First-principles data

monoclinic CsTiI3 (C2/c) was studied in r²SCAN+U+rVV10, where its calculated smallest valence-to-conduction band separation at the same k-point equals 2.12 eV and its calculated E_gap with SO coupling equals 2.02 eV.